First-principles data

Task: estimate the LAK on r2SCAN geometries result for an O atom (neighbours Ga at 1.89 Å (which has 4 O), Zn at 2.00 Å (4 O), Zn at 2.12 Å (4 O), Zn at 2.13 Å (4 O); 2.41 Å from the defect) at an O vacancy (charge 0; the missing O was bonded to 1 In and 3 Zn; nearest metals In at 1.5 Å, Zn at 2.0 Å, Zn at 2.1 Å, Zn at 2.2 Å and Ga at 3.9 Å) in amorphous InGaZnO4 (a-InGaZnO4) (remark: such values missed their lab check; a learned potential made the glass).
Answer: ¹⁷O NMR quadrupolar coupling parameter C_Q 1.28 MHz and ηQ 0.85